Simulation summary

| crystal | space group | functional | result |
|---|---|---|---|
| Sr₂Ag₂ZrSe₄S | Cm, monoclinic | DFT-r2SCAN | electron effective mass 0.48 electron masses |
| Pt₅AgZn₆ | Cmmm, orthorhombic | DFT-HSE06 | calculated band gap 0.00 eV |